Crystal  System  Functional  Remark  Result
amorphous In-Ga-Zn oxide (In:Ga:Zn = 1:1:2)  O atom (bonded to 1 In and 2 Ga at 1.81 to 2.13 Å), defect-free, quenched sample 2  r²SCAN with semicore states  such values missed their lab check; a learned potential made the glass  ¹⁷O QCC (C_Q) 6.13 MHz
a-InGaZnO (In:Ga:Zn = 10:1:1)  In atom (bonded to 6 O; 3.66 Å from the defect) at an O vacancy holding one H (charge -1; as H on metal; the missing O was bonded to 4 In; nearest metals In at 2.2 Å, In at 2.2 Å, In at 2.2 Å, In at 2.3 Å and In at 3.6 Å)  LAK on r²SCAN geometries  such values missed their lab check, which had only other elements; a learned potential made the glass; it may ionize in a larger cell; metals trap two of the electrons, and in HSE06 such forms are almost never as stable as charge +1  ¹¹⁵In quadrupolar coupling constant C_Q 153 MHz
bare Cu(111)  reaction [C5H4N]* + Ru(EtCp)2 → EtCp* + [C5H4N]Ru(EtCp)* (Ru(EtCp)2 = bis(ethylcyclopentadienyl)ruthenium) at a full inhibitor layer of pyridine (bound by pyridine → C5H4N* + ½ H2; 4.7 per nm²), less one molecule per cell,, 1.48 nm² cell, gas at 10 Pa  transition-state theory on r²SCAN+rVV10  not checked against measurements; from a constrained structure, not a true saddle; with estimated vibrations  log10 of the pre-exponential factor for the reaction from the adsorbed state in s⁻¹ at 250 °C 13.9; decadic logarithm of the rate coefficient in s⁻¹ for reaction out of the adsorbed state at 250 °C -33.1
dried amorphous SiO2, with strained, exposed Si and 1.4 free OH per nm²  P atom (in C4H10O3P; bonded to 3 O and C) of reacted BuPO3H2 (split into C4H10O3P (on Si) and H (on O)), coverage 0.69 per nm²  HSE06 ΔSCF on r²SCAN+rVV10 geometries  its lab check passed, but had no case like this; one small patch, and a learned potential made the glass; the surface is metastable, as it has a lower form; other products may be lower  BE(P 2p3/2) relative to E_vac of the surface prior to adsorption (single-line experimental calibration) 139.76 eV
water-solvated [Sr(C4H4O6)(H2O)7] complex  capped square antiprismatic, singlet, ligand bound by 2 carboxyl O, protonated at alcohol O ×2; ligand, in any protonation state: L-tartrate  ωB97M-V/SMD//B3LYP-D4 with no outer waters  -  intrinsic atomic orbital partial charge on strontium 1.77 e; intrinsic atomic orbital charge on the L-tartrate ligand -1.74 e; ⟨q_IAO⟩ of the H₂O ligands 0.00 e; IAO partial charge of the most positively charged hydrogen atom 0.421 e
K + Cu system (two neutral atoms in free space)  head-on approach along the lowest potential curve found, at the stated c.m. energy  scalar-relativistic r²SCAN  not checked against measurements  distance of closest approach at 1 eV 1.820 angstrom; distance of closest approach at 3 eV 1.662 angstrom; distance of closest approach at 10 eV 1.426 angstrom; distance of closest approach at 30 eV 1.192 angstrom; distance of closest approach at 100 eV 0.924 angstrom; distance of closest approach at 300 eV 0.704 angstrom
Au_5 cluster on hydroxylated α-Al2O3(0001) with 15.3 bridging OH groups per nm²  without surface reaction  rev-vdW-DF2  the same calculation in r2SCAN+rVV10 missed its lab check; a larger cell may hold a lower, longer shape; the flat form isn't level  energy of the heaped or upright form less the flat-lying form -0.52 eV
gas-phase dissociation In(MeCp)Me⁺ → In(MeCp) + CH3⁺  -  ωB97M-V//ωB97X-D3(BJ)  not checked against measurements  D(0 K) 4.31 eV